DFT results

BaCu₂HfSe₄ (barium copper hafnium selenide) (No. 23) by r²SCAN+rVV10 => 5p-projected electron count per Ba site in the occupied bands 6.0, Ba 5p-band center vs. VBM (occupied states) -13.49 eV, 3d-projected electron count per Cu site in the occupied bands 9.8, Cu 3d-band center vs. VBM (occupied states) -2.17 eV, 5d-projected electron count per Hf site in the occupied bands 2.7, 4p-projected electron count per Se site in the occupied bands 4.8
Y₂PtGa intermetallic (No. 123) by r2SCAN meta-GGA => 4p-projected electron count per Ga site in the occupied bands 2.3, centre of gravity of the occupied Ga 4p states with respect to the Fermi energy -2.13 eV